[DFT-r2SCAN] Ca2YPd [No. 62]: largest atomic moment = 0.08 μB, magnetisation = 0.05 T, size of the spin polarisation at Fermi level = 8 %
[DFT-r2SCAN] Ca19CrS20 [No. 39] (remark: the magnetic order is undecided): largest atomic moment = 3.58 μB, magnetisation = 0.05 T
[DFT-r2SCAN] LaCo2GeSi [No. 107]: largest atomic moment = 0.92 μB, magnetisation = 0.00 T, size of the spin polarisation at Fermi level = 0.0 %, lead of parallel spins over the best other order = -16 meV per magnetic atom
[r2SCAN+rVV10] SrEuBr2F2 [No. 99] (remark: the magnetic order is undecided): largest atomic moment = 6.77 μB, magnetisation = 0.64 T, lead of parallel spins over the best other order = 0.0 meV per magnetic atom